First-principles data

Task: estimate the HSE06 on r2SCAN geometries result for an O atom (bonded to 1 In and 2 Ga; 2.92 Å from the defect) at an O vacancy holding one H (charge +1; as H on metal; the missing O was bonded to 3 In and 1 Ga; nearest metals Ga at 1.9 Å, In at 2.5 Å, In at 2.5 Å, In at 2.6 Å and Ga at 3.3 Å) in low-density a-InGaZnO4 model with ρ = 5.53 g·cm⁻³ (remark: such values missed their lab check; a learned potential made the glass).
Answer: quadrupole coupling C_Q of ¹⁷O 4.69 MHz